Within DFT (r2SCAN), A15 IrV3 (Pm-3n) (+1.2% biaxial strain in the (110) plane) is found to have a density of 10.46 g/cm³, a mean distance to the nearest neighbour of 2.453 Å, a shortest distance from V to its first shell of neighbours of 2.380 Å, a longest distance from V to its first shell of neighbours of 2.953 Å and a strain normal to the (110) plane of -0.940 %.
F (R-3m) (at 6 GPa) was studied in HSE06+D3, where its density equals 2.785 g/cm³. As measured, F2 (solid) at ambient pressure has a density of 1.9 g/cm³.
Within r2SCAN+D3(BJ), Ti5S6Te4 (P3m1) is found to have a density of 4.662 g/cm³, a mean distance to the nearest neighbour of 2.506 Å, a lattice constant a of 3.541 Å, a lattice constant c of 30.91 Å and a mean distance from the Ti site to its first shell of neighbours of 2.411 Å.
Ge5S2Se8 (C2/m) was studied in r2SCAN+rVV10, where its density equals 5.230 g/cm³, its mean distance to the nearest neighbour equals 2.494 Å, its lattice constant a equals 13.74 Å, its lattice constant b equals 3.565 Å, its lattice constant c equals 13.73 Å and its β of the conventional cell equals 90.51 °.
Within DFT-PBEsol, Hg3ZnTeSe3 (Cm) is found to have a density of 7.485 g/cm³, a mean distance to the nearest neighbour of 2.586 Å, a lattice constant a of 16.02 Å, a lattice constant b of 4.309 Å, a lattice constant c of 7.489 Å and a β of the conventional cell of 117.7 °.
Within DFT (r2SCAN), InAl5N2As4 (P3m1) is found to have a density of 4.162 g/cm³, a mean distance to the nearest neighbour of 2.235 Å, a lattice constant a of 3.753 Å, a lattice constant c of 18.89 Å and a mean distance from the N site to its 4 nearest neighbours of 2.169 Å.
Within DFT (r2SCAN), Zn5Au4 (I4/mmm) is found to have a density of 13.18 g/cm³, a mean distance to the nearest neighbour of 2.718 Å, a lattice constant a of 8.797 Å, a lattice constant c of 3.630 Å and a mean distance from the Au site to its 12 nearest neighbours of 2.823 Å.
Zr4C2NO (P2/m) was studied in DFT (r2SCAN), where its density equals 6.900 g/cm³ and its mean distance to the nearest neighbour equals 2.299 Å.
CrCoSc2O6 (R-3) was studied in DFT-PBEsol, where its density equals 4.965 g/cm³, its mean distance to the nearest neighbour equals 1.936 Å, its lattice constant a equals 5.182 Å, its lattice constant c equals 12.81 Å and its mean distance from the Sc site to its 9 nearest neighbours equals 2.411 Å.
Within DFT-PBEsol, ZnAl2SnN4 (I-42m) is found to have a density of 5.155 g/cm³, a mean distance to the nearest neighbour of 1.942 Å, a lattice constant a of 4.547 Å, a lattice constant c of 9.163 Å and a mean distance from the Sn site to its 4 nearest neighbours of 2.058 Å.
Hg3Mg2S4Se (Imm2) was studied in hybrid DFT (HSE06), where its density equals 5.630 g/cm³, its mean distance to the nearest neighbour equals 2.513 Å, its lattice constant a equals 4.168 Å, its lattice constant b equals 4.173 Å, its lattice constant c equals 29.08 Å and its mean distance from the Hg site to its 4 nearest neighbours equals 2.582 Å.
Al3S2 (R-3m) was studied in DFT (r2SCAN), where its density equals 2.837 g/cm³, its mean distance to the nearest neighbour equals 2.547 Å, its lattice constant a equals 3.460 Å, its lattice constant c equals 24.58 Å and its mean distance from the S site to its 6 nearest neighbours equals 2.565 Å.
Within DFT (r2SCAN), Pd4SrO8 (R-3m) is found to have a density of 5.431 g/cm³, a mean distance to the nearest neighbour of 2.077 Å, a lattice constant a of 6.190 Å, a lattice constant c of 17.73 Å and a mean distance from the Sr site to its 6 nearest neighbours of 2.563 Å.
PtGe (P63/mmc) was studied in DFT (r2SCAN), where its density equals 12.97 g/cm³, its mean distance to the nearest neighbour equals 2.591 Å, its lattice constant a equals 3.832 Å, its lattice constant c equals 5.392 Å and its mean distance from the Pt site to its 6 nearest neighbours equals 2.591 Å.
CrCo (P-6m2) was studied in DFT (r2SCAN), where its density equals 8.728 g/cm³, its mean distance to the nearest neighbour equals 2.457 Å, its lattice constant a equals 2.467 Å, its lattice constant c equals 4.005 Å and its shortest distance from Co to another atom equals 2.457 Å.
Within DFT (r2SCAN), NaLaSi2O6 (P4/mmm) is found to have a density of 5.468 g/cm³, a mean distance to the nearest neighbour of 1.934 Å, a lattice constant a of 3.572 Å, a lattice constant c of 7.473 Å and a mean distance from the Si site to its 6 nearest neighbours of 1.820 Å.